First-principles data

Crystal & Symmetry & Functional & Remark & Alloy formation enthalpy from the P21/m parent compounds KSnF$_{3}$ and KPbF$_{3}$ [meV per atom] \\
\hline
K2SnPbF6 & Pm & rev-vdW-DF2 & doubtful: it includes the strain energy of another functional's geometry & 1.911 \\